First-principles data

| Formula | Symmetry | Theory | Shortest I–neighbor distance in the first coordination shell [angstrom] | Maximum distance from I to its first-shell neighbors [angstrom] |
|---|---|---|---|---|
| C3H4I2O2 | P2_1/c | HSE06+D3 | 2.133 | 2.143 |
| CdGeI4 | C2/m | r²SCAN+rVV10 | 2.999 | 3.011 |